Task: estimate the r2SCAN meta-GGA result for defect complex of Sn_In and H near the interface of amorphous HfO2 on amorphous In3GaZn2O8 (z = 1.5 Å into amorphous In3GaZn2O8, with z = 0 at interface 1) (remark: one site in one model; one charge is only metastable; the same calculation in HSE06 missed its lab check).
Answer: transition level above valence band of amorphous In3GaZn2O8 (+2/+1) 1.89 eV, transition level above valence band of amorphous In3GaZn2O8 (+2/0) 1.67 eV and transition level above valence band of amorphous In3GaZn2O8 (+1/0) 1.44 eV